DFT results

We ran r²SCAN+rVV10 on YAuTe2 (space group Amm2) and found that its bulk modulus K is 63 GPa. When SrNi(SO4)2 (space group R-3) is calculated with r²SCAN+U, the bulk modulus K is 69 GPa. We ran r²SCAN on RhSn2 (space group Cmce) and found that its bulk modulus K is 116 GPa. We ran r²SCAN on LaIrSn (space group P-62m) and found that its bulk modulus K is 112 GPa. We ran r²SCAN on Ag4In5Ga2 (space group P-1) and found that its bulk modulus K is 60 GPa. We ran r²SCAN on ordered Hf0.75Zr0.25Pt (space group Pm) and found that its bulk modulus K is 187 GPa. When ordered Mg0.5Zn2.5Ag2 (space group P4/mmm) is calculated with r²SCAN, the bulk modulus K is 92 GPa. We ran r²SCAN on HfZrZn3 (space group Cmcm) and found that its bulk modulus K is 118 GPa.